Calculated properties

According to r²SCAN + spin-orbit coupling, Ba3Mn2ZrO9 in #194 has a Mn orbital magnetic moment (spin quantization axis along c) of -0.013 μ_B and a μ_orb of Mn (spins ∥ a) of -0.014 μ_B.

According to HSE06 + spin-orbit coupling, holes in ZnO in P63mc has a Seebeck coefficient α for a doping density of 1e+18/cm³ at 900 K of 798 μV K⁻¹, a Seebeck coefficient α for a doping density of 1e+20/cm³ at 900 K of 403 μV K⁻¹ and a Seebeck coefficient α for a doping density of 1e+21/cm³ at 900 K of 214 μV K⁻¹.

According to HSE06 + spin-orbit coupling, hole-type charge carriers in ZnTe in #186 has a Seebeck coefficient α for a doping density of 1e+18/cm³ at 600 K of 539 μV K⁻¹, a Seebeck coefficient α for a doping density of 1e+19/cm³ at 600 K of 343 μV K⁻¹, a Seebeck coefficient α for a doping density of 1e+20/cm³ at 600 K of 161 μV K⁻¹ and a Seebeck coefficient α for a doping density of 1e+21/cm³ at 600 K of 48 μV K⁻¹.

According to r²SCAN+rVV10 with HSE06 band edges, C2221 BaNb2O6(010) on Fd-3m Bi2Sn2O7(110) has a band offset CBM(BaNb2O6) − CBM(Bi2Sn2O7) of -0.05 eV.

At the r²SCAN level, Va(Nb)^{0} in Nb4VS8 in #194 (site 2b at 0 0 0.25, Nb-rich) (remark: ends as V on Nb's site beside a vacancy of V) shows a Δμ_tot of -3.5 μ_B.

At the HSE06 level, Si vacancy in diopside (CaMgSi2O6) in C2/c shows a trap level Et − Ev (+2/+1) of 0.32 eV.

At the r²SCAN level, Hf2PtCu3 in #99 shows a principal EFG component Vzz at the Pt site of -16.8 ×10²¹ V/m² and a platinum electric field gradient (EFG) asymmetry parameter of 0.00.

According to r²SCAN with HSE06 band edges, C(O) in Rh2O3(II)-type Ga2O3 (site 8d at 0.15 0.39 0.4, in the growth that favours it most) (remark: further charges may be stable) has a defect formation energy ΔHD,q (q = +2, EF = EV) of -0.63 eV.

At the r²SCAN+rVV10 with HSE06 band edges level, Mn on Al's site in CaAl2Te4 in P4/nbm (site 2c at 0.75 0.25 0, in the growth that favours it most) shows a formation energy for EF in the middle of the band gap of 0.56 eV.

At the r²SCAN + spin-orbit coupling level, conduction electrons in Sn2Sb2Te5 in #164 (remark: The undoped crystal's own electrons and holes change the coefficient by 10 μV/K or more up to 10¹⁸ per cm³ at 300 K, up to 10¹⁹ at 600 K and up to 10²⁰ at 900 K, and the second set's often at heavier doping and lower temperature too. Those values, of which some even have their sign reversed, hang on the gap, and on giving electrons and holes the same relaxation time. r2SCAN usually makes a gap too narrow. HSE06 gives these bands a gap of 0.15 eV) shows a Seebeck coefficient α for a doping density of 1e+19/cm³ at 900 K of 83 μV K⁻¹, a Seebeck coefficient α for a doping density of 1e+20/cm³ at 900 K of -142 μV K⁻¹ and a Seebeck coefficient α for a doping density of 1e+21/cm³ at 900 K of -130 μV K⁻¹.

At the r²SCAN level, CaAuSi2 in #11 shows a magnitude of the Au quadrupole coupling constant of 311 MHz and a highest pure quadrupole resonance frequency of gold of 177 MHz.

According to r²SCAN+rVV10 shifted to the HSE06 gap, FrAuBr2Cl in #139 has a direct contribution to the absorption coefficient at 589 nm of 40 per μm.

At the r²SCAN level, Mg2NbPt3 in #123 shows a magnitude of the Nb quadrupole coupling constant of 0.811 MHz and a highest pure quadrupole resonance frequency of niobium of 0.135 MHz.

According to HSE06, CaZnFe(AsO4)2(O2) in #2 has a calculated lowest direct bandgap of 2.58 eV.

According to r²SCAN+U, YVF6 in #225 has a Weiss temperature θW of -1.6 K.

At the r²SCAN + spin-orbit coupling level, K3Fe2Cl9 in #164 shows a Fe orbital magnetic moment (spin quantization axis along c) of 0.031 μ_B and a μ_orb of Fe (spins ∥ a) of 0.029 μ_B.

According to r²SCAN, α-BaB2O4 (at 300 K) has a median phonon mean free path for heat conduction of 24 nm and a median lifetime of heat-carrying phonons of 7.1 ps.

At the HSE06 level, Ti3TeCl7 in #156 shows a calculated lowest direct bandgap of 2.36 eV and a calculated band gap including spin-orbit coupling of 2.20 eV.

According to r²SCAN+rVV10, the Al(110)/single-layer PtTe2 contact has a vacuum level change (sheet-covered minus bare surface) of 0.565 eV.

According to HSE06, Ho at the Cu position in B$_{2}$Cu$_{2}$S$_{3}$Se in C2 (remark: further charges may be stable; 4f levels left out) has a trap level Et − Ev (+2/0) of 1.46 eV and a trap depth Ec − Et (+2/0) of 1.11 eV.

According to r²SCAN, the 197Au Mössbauer spectrum of HfZrAu in I4mm has a quadrupolar splitting for Au of -2.49 mm/s, a principal EFG component Vzz at the Au site of -23.5 ×10²¹ V/m² and a gold electric field gradient (EFG) asymmetry parameter of 0.00.

According to HSE06, P(In) in a-InO (atomic ratio In:O = 40:60) (mean over sites) (remark: this method failed its lab check; a learned potential made the glass; only 1 of 6 sites gave a value) has a trap depth Ec − Et (+2/0) of -0.72 eV.

According to r²SCAN+rVV10, K3Sc2NpSe6 in #12 has a spin splitting between the valence band edges of 1.22 eV and an opposite-spin conduction band edge above the CBM of 0.14 eV.

According to r²SCAN + spin-orbit coupling, electrons in Ba2Y3Si2O8F5 in Pba2 has a Seebeck coefficient α for a doping density of 1e+21/cm³ at room temperature of 5 μV K⁻¹.

According to r²SCAN, CaYAg in #107 has a ρλ along the worst axis of 26.7 ×10⁻¹⁶ Ω m².

According to r²SCAN, Sc2IrGa5 in I4/mmm has a magnitude of the Ir quadrupole coupling constant of 65.8 MHz and a highest pure quadrupole resonance frequency of iridium of 32.9 MHz.

According to r²SCAN + spin-orbit coupling, ZrMnP in #189 has a m_orb(Mn) for M ∥ b of 0.019 μ_B and a Mn orbital magnetic moment (spin quantization axis along c) of 0.022 μ_B.

At the r²SCAN level, K3Na2HgF9 in P-3m1 shows a magnitude of the Hg quadrupole coupling constant of 35.1 MHz and a highest pure quadrupole resonance frequency of mercury of 17.5 MHz.

According to r²SCAN with HSE06 band edges, interstitial Zn in clinopyroxene ZnSiO3 in C2/c (in the growth that favours it most) (remark: further charges may be stable) has a defect formation energy ΔHD,q (q = +1, EF = EV) of -0.30 eV.

According to r²SCAN, 193Ir Mössbauer spectroscopy of FeIr4Zn2Ge in #123 has a quadrupolar splitting for Ir of 0.76 mm/s, a principal EFG component Vzz at the Ir site of 4.67 ×10²¹ V/m² and an iridium electric field gradient (EFG) asymmetry parameter of 0.55.

At the HSE06 level, As vacancy in SbAsTeSe2 in R3m (remark: further charges may be stable) shows a trap level Et − Ev (+1/-3) of 0.06 eV and a trap depth Ec − Et (+1/-3) of 0.42 eV.

According to r²SCAN, Sr2IrZn6 in P-3m1 has a magnitude of the Ir quadrupole coupling constant of 29.4 MHz and a highest pure quadrupole resonance frequency of iridium of 14.7 MHz.